{"compound": "ZnGaAl2SiN5", "space_group": "P21", "method": "HSE", "heat of formation [eV atom⁻¹]": -1.06}
{"compound": "KCu₃Ni₃Sc(P₂O₇)₄", "space_group": "P2", "method": "r2SCAN+U", "heat of formation [eV atom⁻¹]": -2.21}
{"compound": "MgSi2O5", "space_group": "Pbcn", "method": "PBE0", "heat of formation [eV atom⁻¹]": -2.81}
{"compound": "Ti₁₃S₁₄", "space_group": "Pm", "method": "r²SCAN", "heat of formation [eV atom⁻¹]": -1.62}
{"compound": "TiTa₄N₅", "space_group": "P6₃/mmc", "method": "r²SCAN", "heat of formation [eV atom⁻¹]": -1.45}
{"compound": "Ti₃W₃Be₄Si₂", "space_group": "Amm2", "method": "r²SCAN", "heat of formation [eV atom⁻¹]": -0.38}
{"compound": "Heusler Fe₂MnSi", "method": "r²SCAN", "heat of formation [eV atom⁻¹]": -0.18}
{"compound": "Cu₂Ni₂Te₅Se", "space_group": "Pmmn", "method": "r²SCAN", "heat of formation [eV atom⁻¹]": -0.11}
{"compound": "Ba₂CaGa₂N₄", "space_group": "Pnna", "method": "r2SCAN+rVV10", "heat of formation [eV atom⁻¹]": -0.80}
{"compound": "Ba₆Sc₂Te₃O₁₈", "space_group": "Immm", "method": "r²SCAN", "heat of formation [eV atom⁻¹]": -2.63}
{"compound": "NiFeTh₃N₅", "space_group": "C2/m", "method": "r2SCAN+rVV10", "heat of formation [eV atom⁻¹]": -1.39}
{"compound": "Mg₂SeS", "space_group": "Pnma", "method": "SCAN", "heat of formation [eV atom⁻¹]": -1.50}
{"compound": "TiNb2C3", "space_group": "Immm", "method": "r²SCAN", "heat of formation [eV atom⁻¹]": -0.78}
{"compound": "post-titanite CaGe₂O₅", "method": "HSE", "heat of formation [eV atom⁻¹]": -2.14}
{"compound": "SrMg₃Pt₂", "space_group": "P6/mmm", "method": "r²SCAN", "heat of formation [eV atom⁻¹]": -0.67}
{"compound": "TcSi23O48", "space_group": "C2", "method": "PBE0", "heat of formation [eV atom⁻¹]": -2.83}